Crystal & Symmetry & System & Method & Remark & Result \\
\hline
AgCu5 & Amm2 & - & MACE-MPA-0 (machine-learned potential) & - & Voigt–Reuss–Hill shear modulus 38.24 GPa; E$_{VRH}$ 103.7 GPa; VRH Poisson's ratio 0.356; longitudinal wave speed c$_{L}$ in a polycrystal 4.363 km/s; transverse acoustic velocity v$_{T}$ in polycrystalline form 2.065 km/s; θ$_{D}$^el 293.2 K \\
TaMoReS$_{6}$ & - & neutral Mo-on-S antisite defect (next to 1 Re and 2 Ta) in a sheet, 27-atom cell & r2SCAN+rVV10 & doubtful & ionization energy 5.46 eV \\
TaWMo$_{2}$N$_{4}$ & P$\bar{3}$m1 & Mn atom occupying a Mo lattice site, 1 in 8 & PBEsol & - & ΔE$_{sub}$ 0.62 eV \\
Heusler ZrAu$_{2}$In & Fm$\bar{3}$m & Pt atom occupying an Au lattice site, 1 in 16 & AM05 & doubtful: it includes the strain energy of another functional's geometry & ΔE$_{sub}$ -0.81 eV \\
(10$\bar{1}$0)-oriented InGeO$_{3}$ surface & P$\bar{3}$1m & 9.2 Å film & HSE06 & - & theoretical VBM–CBM gap 2.51 eV \\
MnSnSe$_{4}$ & C2/m & two-dimensional structure, 2 layers & optB86b-vdW & - & net spin moment 0.48 μ_B/atom \\
CdClI & P2$_{1}$/m & two-dimensional structure, 3 layers & HSE06+D3 & - & cleaving energy 0.12 J/m^2 \\
Sr$_{2}$TaN$_{3}$ & C2/c & Se atom occupying a N lattice site (site 1 of 4), 1 in 12 & PBEsol & - & theoretical largest energy gap near the Fermi level 1.754 eV; theoretical energy gap between occupied and unoccupied states 0.000 eV \\
MgCoCrS$_{4}$ & Imma & Nb atom occupying a Cr lattice site, 1 in 4 & PBEsol & doubtful & ΔE$_{sub}$ -0.25 eV \\
Sr2FeNiO6 & Fm-3m & neutral O vacancy, 40-atom cell, from the pure elements & r2SCAN+rVV10 & doubtful: it includes the strain energy of another functional's geometry & defect formation enthalpy ΔH$_{f}$ 0.50 eV \\
Hf$_{3}$SSe$_{2}$Te$_{3}$ & R3 & two-dimensional structure, 1 layer & r2SCAN+D3(BJ) & - & CBM depth below vacuum 4.66 eV \\
ordered Zn$_{0.2}$Hg$_{0.8}$Se$_{0.4}$Te$_{0.6}$ & Cm & - & PBEsol & - & mean atomic volume 30.6 Å^3/atom \\
ordered CsRu$_{2}$As$_{0.5}$P$_{1.5}$ & Amm2 & - & r2SCAN & - & E$_{f}$ -0.69 eV per atom \\
WAs$_{2}$ & C2/m & Mn atom occupying a W lattice site, 1 in 12 & HSE03 & - & average DOS within approximately ±0.4 eV of the Fermi level 0.331 states/eV per atom; spin polarization near the Fermi level 2.27 %; M$_{tot}$ per cell 4.128 μB; largest on-site spin moment 3.969 μB \\
Y$_{2}$GaSnGe & Cm & - & HSE06 & - & mean atomic volume 23.5 Å^3/atom \\
(100)-oriented Ba$_{2}$In$_{3}$Bi$_{2}$ surface & C2/m & 11.5 Å film & PBEsol & - & E$_{vac}$ − E$_{F}$ 3.30 eV \\
(11$\bar{2}$0)-oriented Y$_{2}$PdAs$_{2}$ surface & P6$_{3}$mc & 6.4 Å film & SevenNet-0 (machine-learned potential) & - & surface energy per unit area 1.11 J/m^2 \\
(110)-oriented Pd$_{4}$CuAl$_{3}$ surface & P4/mmm & 8.6 Å film & HSE06 & doubtful & average DOS within approximately ±0.2 eV of the Fermi level 0.261 states/eV per atom \\
Ag3PTe4 & Pmn21 & - & r2SCAN & - & E$_{f}$ -0.01 eV per atom \\
δ-Pd$_{2}$Al$_{3}$ & P$\bar{3}$m1 & Ir atom occupying an Al lattice site (6-fold site), 1 in 18 & HSE06 & - & average DOS within approximately ±0.4 eV of the Fermi level 0.276 states/eV per atom \\
(010)-oriented HfTa$_{2}$C$_{2}$ surface & Immm & 4.3 Å film & PET-OMAD-S (machine-learned potential) & - & surface energy per unit area 2.48 J/m^2 \\
Pd5Au2Zn2 & C2/m & (100) surface, 11.2 Å film & r2SCAN & - & surface energy per unit area 1.48 J/m^2 \\
MgNd2Ni2 & P4/mbm & (100) surface, 3.7 Å film & LDA+U & doubtful: it includes the strain energy of another functional's geometry & surface energy per unit area 1.21 J/m^2 \\
(11$\bar{2}$0)-oriented BaPdP surface & P$\bar{6}$m2 & 10.4 Å film & optB88-vdW & - & E$_{vac}$ − E$_{F}$ 3.20 eV \\
BiSO & I4/mmm & (100) surface, 3.9 Å film & LDA & - & CBM depth below vacuum 3.86 eV \\
Ca$_{2}$Pt$_{4}$ZnSn$_{3}$ & C222 & Al atom occupying a Sn lattice site (4-fold site), 1 in 9 & PBEsol & - & ΔE$_{sub}$ -0.52 eV \\
IrPtSi & F-43m & neutral Si interstitial, 48-atom cell, from the pure elements & rSCAN & doubtful: it includes the strain energy of another functional's geometry & defect formation enthalpy ΔH$_{f}$ 0.38 eV \\
Ba5Pd2Sn & Fmmm & In substituting for Pd, 1 in 8 & HSE06 & - & theoretical energy gap between occupied and unoccupied states 0.000 eV \\
(11$\bar{2}$0)-oriented KRhF$_{6}$ surface & R$\bar{3}$ & 3.7 Å film & r2SCAN & - & ionization energy 8.00 eV \\
MoPtNi$_{2}$ & Pnma & neutral vacant Ni site (site 1 of 2), 32-atom cell, from the pure elements & HSE06 & doubtful: it includes the strain energy of another functional's geometry & defect formation enthalpy ΔH$_{f}$ 1.56 eV \\
CrNi3S4 & P-43m & Cl substituting for S, 1 in 16 & r2SCAN & doubtful & average DOS within approximately ±0.4 eV of the Fermi level 0.561 states/eV per atom; spin polarization near the Fermi level -44.89 %; M$_{tot}$ per cell 6.526 μB; largest on-site spin moment 1.172 μB \\
(11$\bar{2}$0)-oriented Ba$_{4}$Rh$_{2}$AuZn surface & P$\bar{6}$m2 & 11.3 Å film & r2SCAN & - & surface energy per unit area 0.53 J/m^2 \\